YSc3Cu4 [P4/mmm], Ti substituting for Sc (site 1 of 3), 1 in 12 by DFT-HSE06 -> substitution energy 0.89 eV
PdAg2F4, thin film exposing the (010) face, thickness: approx. 9 Å, indexing: ordered cell, substitution: Cl for outermost F by DFT-HSE06 -> electron affinity 4.03 eV
Sr3SiO5 [P4/ncc] by LC-ωPBE -> computed widest gap near the Fermi level 11.06 eV, computed gap between filled and empty levels 11.06 eV
AgMo7 [C2/m], Li_Ag, 1 of 4 replaced by PET-MAD-S 1.6 (machine-learned potential) -> substitution energy -0.96 eV
Pd3AgCu2 [P-3m1] by r²SCAN+SOC -> density of states within about 0.4 eV of the Fermi level 0.485 states/eV per atom
NbPt6Sn [P4/mmm], neutral Sn vacancy, 32-atom cell, from the pure elements by MS-B86bl (remark: doubtful: it includes the strain energy of another functional's geometry) -> defect formation energy 1.06 eV
PdRb2N2O4Cl2 [Cmce] by DFT (LDA) -> computed band gap 1.97 eV
NiRu2Mo [Imm2], (100)-oriented surface, 8.1 Å thick film by HISS+SOC -> work function 4.40 eV